1. molybdenum tantalum silicide MoTaSi2 [No. 166]: PET-MAD-S 1.6 (machine-learned potential) c44 117.7 GPa, ν_H 0.328, polycrystalline longitudinal sound velocity 5.332 km s⁻¹, transverse elastic wave velocity in the polycrystal 2.695 km s⁻¹, elastic Debye temperature θ_D 355.8 K